Q: What does DD-PBE0 on HSE06 geometries give for Zn on Zr's site in monoclinic ZrO2 [P21/c] (charge -1, spin 1/2, about C1 symmetry, nucleus: Zr with 7 O at 2.06 to 2.28 Å, 2.13 Å from the atom with the most spin) (remark: this charge is never the stable one)?
A: The C_Q(⁹¹Zr) is 20.1 MHz and the spin density integrated over the atom's Voronoi cell is -0.009 electrons.